First-principles data

ordered Ge0.5Si2.5N4 (#6), (001) plane strained biaxially by +1.6%, remaining dimensions unchanged by HSE06@PBE => calculated Eg^dir 5.508 eV